Computed values

1. low-density amorphous InGaZnO4 (4.75 g/cm³), O atom (neighbours Ga at 1.80 Å (which has 4 O), In at 2.17 Å (5 O), In at 2.29 Å (5 O)), defect-free quenched configuration #6: HSE06 ΔSCF on r2SCAN geometries (remark: not checked against measurements; a learned potential made the glass) core-electron binding energy shift ΔCEBE of O 1s from the O mean in the defect-free film -0.35 eV